According to r2SCAN+rVV10, the reaction O-H* + MoO2Br2 → O-MoOBr2(OH)* on amorphous Al2O3 surface with an OH density of 7.2 nm⁻² (surface cell area 1.11 nm²) (remark: this method missed its lab check on barriers; one patch of a glass that a learned potential made; the slab has a lower form) has a ΔE‡ relative to the separated reactants of -0.71 eV. According to r2SCAN-D4/SMD//B3LYP-D4, the wet-etch step in which aqueous HF2⁻ breaks the In-P bond of the InP cluster model In(OH)2(H2O)-PH2 (extra explicit waters: 3, etchant: 1 M, path: new group binds to the metal first) (remark: this method missed its lab check; includes the metal's uptake of water; the metal may hold too few waters) has a reactant-complex free energy at 25 °C, referenced to the free reactants of -30.3 kJ mol⁻¹, a Gibbs free energy change at 25 °C from the separated reactants to transition state 1 (In-F bond-forming step) of -6.7 kJ mol⁻¹, a relative Gibbs energy of intermediate 1 (bond intact, new group other than H2O on the metal center, 25 °C, separated reactants = 0) of -42.3 kJ mol⁻¹, a TS2 free energy referenced to the free reactants (H-transfer step, T = 25 °C) of 24.7 kJ mol⁻¹, a ΔG of the second intermediate vs. separated reactants (bond intact, new ligand other than H2O on the metal, 25 °C) of -5.5 kJ mol⁻¹ and a Gibbs free energy of TS3 (In-P bond cleavage) relative to the separated reactants at 25 °C of 5.2 kJ mol⁻¹. At the binary-encounter-Bethe (BEB) theory on Hartree-Fock orbitals with an ωB97M-V threshold level, gaseous IrCp(SMe2) (name: (cyclopentadienyl)(dimethyl sulfide)iridium) (remark: not checked against measurements; Hartree-Fock's electronic state may differ from DFT's; a ground state's spin is unsure) shows an electron-impact total ionization cross section (TICS) at 8 eV of 0.667 Å², an electron-impact total ionization cross section (TICS) at 10 eV of 1.89 Å², an electron-impact total ionization cross section (TICS) at 12 eV of 3.75 Å², an electron-impact total ionization cross section (TICS) at 15 eV of 6.66 Å², an electron-impact total ionization cross section (TICS) at 20 eV of 12.3 Å² and an electron-impact total ionization cross section (TICS) at 30 eV of 20.4 Å². According to ωB97M-V/SMD//B3LYP-D4, the breaking of the silicon-silicon bond in Si(OH)3-SiH3 (a molecular model of silicon) by liquid water (no further explicit waters, etchant at 1 mol/L, direct path with no adduct) (remark: this method missed its lab check) has a ΔE‡_elec(gas) contribution to ΔG‡ (25 °C) of 128.8 kJ mol⁻¹, an implicit solvation term in ΔG‡ (25 °C) of -9.3 kJ mol⁻¹, a zero-point correction to the Gibbs free energy barrier at 25 °C of 3.3 kJ mol⁻¹, a ΔH‡_thermal (25 °C, excl. ZPE) of -1.9 kJ mol⁻¹ and a −TΔS‡ at 25 °C of 25.7 kJ mol⁻¹. According to HISS, O vacancy with 2 added H atoms near the amorphous Al2O3/amorphous SiO2 interface (d_int = 1.2 Å (in a-Al2O3, from interface #1)) (remark: one site in one model; a nearby site is lower; a lower state of another sort isn't counted; includes a wider rearrangement of the stack; a lower structure may be missing; not checked against measurements) has a passivation reaction energy referenced to H2 molecules, with the Fermi level at mid-gap of amorphous Al2O3 (negative = exothermic) of -0.56 eV. According to r2SCAN-D4//ωB97X-D3(BJ), the gas-phase dissociative electron attachment e⁻ + InCl(NEtMe) → In(NEtMe) + Cl⁻ (remark: not checked against measurements) has a 0 K thermochemical threshold energy of -0.93 eV. According to DFT-HSE06, Sn replacing Ce in ceria (CeO2) [Fm-3m] (remark: this charge state isn't settled) has a nearest-neighbor Sn-O distance (charge state +4) of 2.01 Å, an off-center distance of the Sn dopant, charge state +4 of 0.59 Å, a nearest-neighbor Sn-O distance (charge state +3) of 2.07 Å, an off-center distance of the Sn dopant, charge state +3 of 0.45 Å, a nearest-neighbor Sn-O distance (charge state +2) of 2.09 Å and an off-center distance of the Sn dopant, charge state +2 of 0.36 Å. At the DFT-HSE06 level, missing oxygen atom in amorphous In-Zn oxide with an In-to-Zn atomic ratio of 5:1 (Fermi level at the conduction band edge, relative to ½O2) (remark: a learned potential made the glass; not checked against measurements; some of its traps are shallow in r2SCAN, and may ionise in a larger cell) shows a standard deviation of the formation energy over sites, charge state 0 of 0.54 eV. At the DFT-PBEsol level, N in an interstitial position in OsSi [Pm-3m] (remark: not checked against measurements) shows a formation energy above that of the most favorable N site, at the Os-rich extreme where the formation energy of a native defect falls to zero of 2.14 eV, a formation energy above that of the most favorable N site, at the Si-rich extreme where the formation energy of a native defect falls to zero of 2.11 eV and a relative formation energy of N (most stable site = 0) at chemical potentials midway between the two limits of 1.00 eV. According to r2SCAN+rVV10, fluorinated monoclinic-phase ZrO2(001), 7.5 bridging F per nm², after adsorbing 1.9 HF per nm² (1.07 nm² supercell) has a modification-induced vacuum level shift, measured against the potential deep inside the slab of 0.25 eV. According to DFT-PBEsol, diffusion of the Rh vacancy in bulk RhAl (remark: the same calculation in r2SCAN missed its lab check) has a migration energy of 3.57 eV. According to DLPNO-CCSD(T)/CBS//B3LYP-D4 plus ωB97M-V/SMD solvation, the aqueous-phase attack of the OH⁻ ion that cleaves the Si–N bond of Si(OH)2F-NHSiH3 (a cluster representing silicon nitride) (extra explicit waters: 3, etchant: 1 M, mechanism: associative) (remark: this method missed its lab check; ωB97M-V's Si-N barriers are far below those from measured etch rates) has a ΔG‡ at 25 °C (maximum rise in G from the reactants or any prior minimum) of 54.6 kJ mol⁻¹ and a log10 k (Eyring, per bond, k in s⁻¹, 25 °C, 1 M etchant) of 3.2. At the DFT-r2SCAN level, O at the Ir(111)/TiN(001) coincidence interface (Ir-site substitutional solute 0.4 Å off the interface plane, 1 solute per 1.02 nm², 16:11 surface-cell ratio, 4.3° in-plane rotation, TiN under 3.6% and 0.3% strain) (remark: not checked against measurements; an idealized interface, with no sites tried inside the TiN; the solute relaxes over 1 Å off that site) shows an energy change on moving the solute from a substitutional site in bulk Ir to the segregation site of -2.30 eV. According to LAK on r2SCAN geometries, a Ga atom (bonded to 4 O; 3.24 Å from the defect) at interstitial H (charge -1; as H on metal; nearest metals Ga at 1.6 Å, Ga at 2.1 Å, Zn at 2.9 Å, Ga at 3.2 Å and Ga at 3.2 Å) in a-InGaZnO (In:Ga:Zn = 2:1:2) (remark: such values missed their lab check; a learned potential made the glass; usually not the lowest form at this charge) has a ⁷¹Ga quadrupolar coupling constant C_Q of 26.6 MHz. At the r2SCAN+rVV10 level, a 2-atom Co cluster on a single sheet of h-BN (lowest in energy among the heaped or upright isomers) shows a shortest Co-Co bond length in the cluster of 2.17 Å, a shortest distance to a surface B atom of 2.26 Å, a q_B(cluster) of 0.14 e, a sum of the Hirshfeld spin moments of the cluster atoms of 4.0 μ_B and an E_adh, frozen free-cluster reference (positive = bound) of 1.19 eV. According to ωB97M-V/SMD//B3LYP-D4, the aqueous cleavage of the Si-O bond of SiF3-OAs(OH)2 (a cluster model of arsenic-doped oxide) by HF with H3O⁺ (3 further explicit waters, etchant at 1 mol/L, its parts already together, associative path) (remark: this method missed its lab check) has a ΔE(IM3, adduct) relative to separated reactants of -82.3 kJ mol⁻¹, a ΔE_el(separated reactants → TS4, Si–O scission) of -59.4 kJ mol⁻¹ and an electronic energy of the product complex relative to the isolated reactants of -88.3 kJ mol⁻¹. At the DD-RSH-CAM level, Al replacing Ge in orthorhombic GeSe (remark: this method missed its lab check) shows a most positive stable charge of 1 e and a lowest charge state that is stable of -1 e. At the r2SCAN with HSE06 band edges level, Sb replacing Zn in zincblende ZnSe (under the most favourable growth conditions for the dopant, Δμ_Sb = 0 eV and Δμ_Zn = -1.23 eV relative to the elemental phases) (remark: the defect may not keep this charge in a larger cell; an unsure finite-size correction; not checked against measurements) shows a defect formation energy of the +3 charge state for E_F at the valence band edge of 0.24 eV. At the ωB97X-D3(BJ) level, gaseous GaCl2(OPh) (name: dichloro(phenoxo)gallium) shows an energy of zero-point vibrations of 2.678 eV. According to RPBE//rev-vdW-DF2, the reaction C2H4* → CH2CH* + H* on Mo(111) (remark: not checked against measurements) has a reaction energy E_rxn, non-interacting separate adsorbates of -0.07 eV. At the HSE06 + Boltzmann transport with a constant mean free path level, LuNi2Ge2 [I4/mmm] (crystal structure from r2SCAN) (remark: not checked against measurements) shows an orbital magnetoresistance with the field perpendicular to the current (three-axis average, field × mean free path = 100 T nm) of 0.99 %, an orbital magnetoresistance with the field perpendicular to the current (three-axis average, field × mean free path = 1000 T nm) of 22 %, a longitudinal orbital magnetoresistance Δρ/ρ at Bℓ = 100 T nm, averaged over three axes of 0.50 % and a longitudinal orbital magnetoresistance Δρ/ρ at Bℓ = 1000 T nm, averaged over three axes of 11 %. According to B2GP-PLYP-D3(BJ)//ωB97X-D3(BJ), the gas-phase dissociative electron attachment e⁻ + ZnMe(O2CH) → Zn(O2CH)⁻ (rearranged) + CH3 (remark: not checked against measurements) has a 0 K thermochemical threshold energy of 1.12 eV. According to r2SCAN-D4/SMD//B3LYP-D4 with 12 explicit outer waters, the aqueous half-reaction [MoOCl2(OH)(H2O)2] + e⁻ ⇌ [MoCl2(OH)3(H2O)]⁻ (remark: the method's mean absolute error on like measurements is 0.30 V) has a standard reduction potential vs. SHE of -0.43 V. At the DFT-HSE06 level, wurtzite Al0.83Sc0.17N with 50% Ga on the cation sublattice (relaxed lattice parameters and positions (zero stress), one Ga24Al16Sc8N48 SQS, no configurational averaging) (remark: the same calculation in r2SCAN+rVV10 missed its lab check) shows a square of the thickness-mode electromechanical coupling factor k_t of 6.1 %. According to ωB97M-V//ωB97X-D3(BJ), gaseous AlH(NHtBu) (name: (tert-butylamido)hydridoaluminium) has an Al 3p character of the added electron's orbital in the geometry-optimised anion of 49 %, an Al 3s character of the added electron's orbital in the geometry-optimised anion of 33 %, a H 1s character of the added electron's orbital in the geometry-optimised anion of 10 % and a √⟨r²⟩ of the excess-electron orbital at the anion's equilibrium structure of 2.0 Å. At the HSE06 (partly with r2SCAN force constants) + T-matrix and Boltzmann transport level, a Co substitutional in diamond (C) (q = +1, defect density 1×10²⁰ cm⁻³, without phonon-carrier scattering) (remark: the same calculation in r2SCAN missed its lab check on dopants that give free carriers; from a small supercell, whose images affect the defect strongly) shows a κ_L (300 K, defect mass perturbation only) of 729 W m-1 K-1 and a phonon thermal conductivity at 300 K with defect-induced force-constant changes but no mass difference of 1100 W m-1 K-1. According to PBEsol on HSE06 geometries, a pair made of H in an interstitial position and N replacing C in 4H-SiC (4H, C(k) site, q = +1, S = 1/2, approx. Cs symmetry) (remark: this charge is never the stable one) has a spin population summed over all C atoms of 0.38 electrons, a spin population summed over all H atoms of 0.40 electrons, a spin population summed over all N atoms of 0.02 electrons and a spin population summed over all Si atoms of 0.20 electrons. According to scalar-relativistic r2SCAN, an isolated neutral Co–Se atom pair (lowest-lying state found, rV(r)/(Z_1Z_2) in atomic units) (remark: not checked against measurements) has a V(r)/[Z₁Z₂e²/(4πε₀r)] at a separation of 0.25 Å of 0.179, a V(r)/[Z₁Z₂e²/(4πε₀r)] at a separation of 0.3 Å of 0.141, a V(r)/[Z₁Z₂e²/(4πε₀r)] at a separation of 0.35 Å of 0.111, a V(r)/[Z₁Z₂e²/(4πε₀r)] at a separation of 0.4 Å of 0.0859, a V(r)/[Z₁Z₂e²/(4πε₀r)] at a separation of 0.45 Å of 0.0678 and a V(r)/[Z₁Z₂e²/(4πε₀r)] at a separation of 0.5 Å of 0.0548. According to DFT-PBEsol, ytterbium-doped HfO2 in the polar Pca2_1 phase, Yb on 6.25% of cation sites with compensating V_O on 1.56% of O sites (σ = 0, Hf30Yb2O63 SQS (one configuration), monodomain, direction 1 = longest axis, direction 3 = +P defined from the fluorite structure) (remark: not checked against measurements) has a C44 of 85 GPa, a C55 of 82 GPa and a C66 of 119 GPa. According to r2SCAN+rVV10, a 4-atom Ir cluster on bare β-Mo2N(001) (prior to any reaction with the substrate) (remark: this method missed its lab check; rests on an intact structure that is metastable against reacting with the surface; the slab's magnetism may be an artefact) has an energy of the heaped or upright form less the flat-lying form of 0.53 eV. According to DFT-HSE06, CrB-type NbB [Cmcm] (remark: not checked against measurements) has a Sharvin conductance per unit area through the (001) plane of 0.564 ×10¹⁵ S/m², a Sharvin conductance per unit area through the (100) plane of 0.439 ×10¹⁵ S/m², a Sharvin conductance per unit area through the (010) plane of 0.551 ×10¹⁵ S/m², a Sharvin conductance per unit area through the (110) plane of 0.454 ×10¹⁵ S/m², a Sharvin conductance per unit area through the (101) plane of 0.492 ×10¹⁵ S/m² and a Sharvin conductance per unit area through the (011) plane of 0.563 ×10¹⁵ S/m². According to LAK on r2SCAN geometries, an O atom (bonded to 4 Zn; 3.55 Å from the defect) at interstitial H (charge -1; as H on metal; nearest metals Zn at 1.6 Å, In at 2.1 Å, Zn at 2.6 Å, Zn at 3.2 Å and Zn at 3.2 Å) in amorphous indium zinc oxide with an atomic In:Zn ratio of 1:5 (remark: such values missed their lab check; a learned potential made the glass; usually not the lowest form at this charge) has a ¹⁷O NMR quadrupolar coupling parameter C_Q of -2.58 MHz.